Task: estimate the DFT-r2SCAN result for CoPd5(010) in Cmmm (top layer 2 Pd, then CoPd).
Answer: work function Φ 4.90 eV

Task: estimate the DFT-r2SCAN result for La6Ti3O5Se9(001) in C2/m (top layer Se, then Se, LaTiSe (out of La2TiSe) and Se).
Answer: work function Φ 4.02 eV

Task: estimate the DFT-r2SCAN result for LaRu2Ge2(101) in I4/mmm (top layer Ge, then Ru).
Answer: work function Φ 4.53 eV

Q: What does DFT-r2SCAN give for Mg15Si(10-11) in P-6m2 (top layer 4 Mg, then 4 Mg and 4 Mg)?
A: The work function Φ is 3.79 eV.

Q: What does DFT-r2SCAN give for AgPSe(010) in Pnma (top layer AgPSe, then AgPSe)?
A: The work function Φ is 5.18 eV.

Q: What does DFT-r2SCAN give for LaCoIn5(100) in P4/mmm (top layer LaCoIn2, then 3 In)?
A: The work function Φ is 3.58 eV.

Task: estimate the DFT-r2SCAN result for C15b MgCu4Sn(111) (top layer half a plane of Sn, then 3 Cu).
Answer: work function Φ 4.73 eV

Task: estimate the DFT-r2SCAN result for GdNi4P2(110) in P42/mnm (top layer 2 Ni, then 2 Ni and P).
Answer: work function Φ 4.51 eV

Task: estimate the DFT-r2SCAN result for the (001) surface of Sm2BiO2 in I4/mmm (ending in Sm over 2 O).
Answer: work function Φ 3.85 eV

Q: What does DFT-r2SCAN give for the (001) surface of NbSi in Cmcm (ending in half a plane of NbSi over NbSi)?
A: The work function Φ is 4.18 eV.

Q: What does DFT-r2SCAN give for FeCoAl(11-20) in P3m1 (top layer FeCoAl, then FeCoAl)?
A: The work function Φ is 4.66 eV.

Task: estimate the DFT-r2SCAN result for the (101) surface of YbGa2Al2 in I4/mmm (ending in half a plane of Yb over Al).
Answer: work function Φ 3.31 eV

Q: What does DFT-r2SCAN give for ZrFe4Al8(110) in I4/mmm (top layer 2 Al, then 2 Al and ZrFe2)?
A: The work function Φ is 4.49 eV.

Q: What does DFT-r2SCAN give for the (110) surface of Mg8Pd in I4/mmm (ending in 2 Mg over Mg)?
A: The work function Φ is 3.85 eV.

Q: What does DFT-r2SCAN give for LaMgZn2(100) in Fm-3m (top layer LaMg, then 2 Zn)?
A: The work function Φ is 3.13 eV.

Q: What does DFT-r2SCAN give for tetragonal VIr(100) (top layer V, then Ir)?
A: The work function Φ is 3.83 eV.